Computed values

Compound & Space group & System & Theory & Result \\
\hline
NbWS4 & C2/m, monoclinic & 2D form, 1-layer slab & PBE+D3(BJ) & mean distance to the nearest neighbour 2.422 Å; height between the outermost atoms 3.150 Å; lattice constant a 3.244 Å; lattice constant b 5.631 Å \\
HfZrCN & R3m & (11-20) surface, 6.5 Å film & GGA-PBEsol & mean distance to the nearest neighbour 2.133 Å; distance between the film's outermost nuclei 4.802 Å; shortest distance between two atoms 2.098 Å \\
(0001) TiW2 surface & P-3m1, trigonal & film 11.0 angstroms in thickness & GGA-PBEsol & mean distance to the nearest neighbour 2.602 Å; distance between the film's outermost nuclei 9.403 Å; shortest distance between two atoms 2.452 Å \\
(100) Cd2ZnS2Se surface & I-4m2, tetragonal & film 4.1 angstroms in thickness & r²SCAN & mean distance to the nearest neighbour 2.384 Å; distance between the film's outermost nuclei 4.136 Å; shortest distance between two atoms 2.242 Å \\
MoSeTe & Pmn21, orthorhombic & 2D form, thickness of 2 layers & PBE+D3(BJ) & mean distance to the nearest neighbour 2.605 Å; height between the outermost atoms 10.38 Å; mean spacing of the layers 6.464 Å \\
PbZnS2 & R3m & (11-20) surface, 3.9 Å film & r²SCAN & mean distance to the nearest neighbour 2.363 Å; distance between the film's outermost nuclei 2.162 Å; shortest distance between two atoms 2.249 Å \\
(100) rutile IrO2 surface & - & film 6.8 angstroms in thickness & GGA-PBE & mean distance to the nearest neighbour 1.962 Å; distance between the film's outermost nuclei 6.558 Å; shortest distance between two atoms 1.959 Å \\
PdTaNbS6 & Cm, monoclinic & 2D form, thickness of 2 layers & PBE+D3(BJ) & mean distance to the nearest neighbour 2.405 Å; height between the outermost atoms 9.401 Å; mean spacing of the layers 5.734 Å \\
(100) Ga2AlP3 surface & I-4m2, tetragonal & film 3.9 angstroms in thickness & GGA-PBEsol & mean distance to the nearest neighbour 2.287 Å; distance between the film's outermost nuclei 3.388 Å; shortest distance between two atoms 2.281 Å \\
(11-20) GaAlNAs surface & R3m, rhombohedral & film 7.2 angstroms in thickness & GGA-PBE & mean distance to the nearest neighbour 2.022 Å; distance between the film's outermost nuclei 6.663 Å; shortest distance between two atoms 1.827 Å \\
(010) TaW surface & Cmmm, orthorhombic & film 11.5 angstroms in thickness & GGA-PBE & mean distance to the nearest neighbour 2.761 Å; distance between the film's outermost nuclei 9.275 Å; shortest distance between two atoms 2.707 Å \\
(101) Ta2Co surface & I4/mcm, tetragonal & film 5.7 angstroms in thickness & GGA-PBEsol & mean distance to the nearest neighbour 2.492 Å; distance between the film's outermost nuclei 4.173 Å; shortest distance between two atoms 2.433 Å \\
HfTiN & Pmn21 & (100) surface, 7.8 Å film & GGA-PBEsol & mean distance to the nearest neighbour 2.046 Å; distance between the film's outermost nuclei 6.164 Å; shortest distance between two atoms 1.923 Å \\
(11-20) In2NP surface & P3m1, trigonal & film 3.8 angstroms in thickness & GGA-PBEsol & mean distance to the nearest neighbour 2.157 Å; distance between the film's outermost nuclei 3.022 Å; shortest distance between two atoms 2.049 Å \\
LiBiCl4 & C2/m & sheet, 1 layer & PBE+D3(BJ) & mean distance to the nearest neighbour 2.638 Å; height between the outermost atoms 3.130 Å; lattice constant a 3.916 Å; lattice constant b 6.637 Å \\
In2GaSe4 & P3m1, trigonal & 2D form, 1-layer slab & PBE+D3(BJ) & mean distance to the nearest neighbour 2.580 Å; height between the outermost atoms 10.33 Å; lattice constant a 4.077 Å \\
L11 CoPt & R-3m & (10-10) surface, 5.5 Å film & GGA-PBE & mean distance to the nearest neighbour 2.512 Å; distance between the film's outermost nuclei 4.662 Å; shortest distance between two atoms 2.443 Å \\
tetragonal SrC2 & I4/mmm & (110) surface, 14.6 Å film & r²SCAN & mean distance to the nearest neighbour 1.763 Å; distance between the film's outermost nuclei 11.63 Å; shortest distance between two atoms 1.255 Å \\
TiS2 & P-3m1, trigonal & 2D form, thickness of 3 layers & PBE+D3(BJ) & mean distance to the nearest neighbour 2.412 Å; height between the outermost atoms 14.03 Å; mean spacing of the layers 5.576 Å \\
(010) SiO2 surface & Pna21, orthorhombic & film 14.1 angstroms in thickness & GGA-PBEsol & mean distance to the nearest neighbour 1.602 Å; distance between the film's outermost nuclei 12.99 Å; shortest distance between two atoms 1.521 Å \\
(111) L12 TiPd3 surface & - & film 8.9 angstroms in thickness & GGA-PBEsol & mean distance to the nearest neighbour 2.586 Å; distance between the film's outermost nuclei 6.724 Å; shortest distance between two atoms 2.580 Å \\
GaAlSb2 & R3m & (11-20) surface, 13.2 Å film & GGA-PBE & mean distance to the nearest neighbour 2.680 Å; distance between the film's outermost nuclei 11.57 Å; shortest distance between two atoms 2.662 Å \\
(0001) LiFe6Ge4 surface & R-3m, rhombohedral & film 12.8 angstroms in thickness & GGA-PBEsol & mean distance to the nearest neighbour 2.434 Å; distance between the film's outermost nuclei 11.53 Å; shortest distance between two atoms 2.417 Å \\
Cu3Pt & Pm-3m & (111) surface, 8.6 Å film & GGA-PBE & mean distance to the nearest neighbour 2.609 Å; distance between the film's outermost nuclei 6.447 Å; shortest distance between two atoms 2.600 Å \\
(110) TiNbCu2 surface & P4mm, tetragonal & film 4.4 angstroms in thickness & r²SCAN & mean distance to the nearest neighbour 2.549 Å; distance between the film's outermost nuclei 2.622 Å; shortest distance between two atoms 2.515 Å \\
PtZnSn2 & P-3m1 & (11-20) surface, 6.6 Å film & GGA-PBE & mean distance to the nearest neighbour 2.674 Å; distance between the film's outermost nuclei 4.664 Å; shortest distance between two atoms 2.616 Å \\
LiIn2 & P-3m1 & (0001) surface, 14.4 Å film & GGA-PBE & mean distance to the nearest neighbour 3.046 Å; distance between the film's outermost nuclei 12.20 Å; shortest distance between two atoms 3.007 Å \\
(010) Sr2HfO4 surface & Pbam, orthorhombic & film 10.3 angstroms in thickness & GGA-PBE & mean distance to the nearest neighbour 2.191 Å; distance between the film's outermost nuclei 8.810 Å; shortest distance between two atoms 2.052 Å \\
wurtzite InN & P63mc & (11-20) surface, 8.8 Å film & GGA-PBEsol & mean distance to the nearest neighbour 2.110 Å; distance between the film's outermost nuclei 7.152 Å; shortest distance between two atoms 2.056 Å \\
(111) Cu3Au-type MnNi3 surface & - & film 8.1 angstroms in thickness & GGA-PBEsol & mean distance to the nearest neighbour 2.446 Å; distance between the film's outermost nuclei 6.198 Å; shortest distance between two atoms 2.440 Å \\
(001) NiIrGe surface & P4/nmm, tetragonal & film 18.3 angstroms in thickness & GGA-PBEsol & mean distance to the nearest neighbour 2.422 Å; distance between the film's outermost nuclei 15.93 Å; shortest distance between two atoms 2.380 Å \\
(11-20) ordered ZnS0.25Se0.5Te0.25 surface & P3m1, trigonal & film 10.0 angstroms in thickness & GGA-PBEsol & mean distance to the nearest neighbour 2.379 Å; distance between the film's outermost nuclei 8.985 Å; shortest distance between two atoms 2.237 Å \\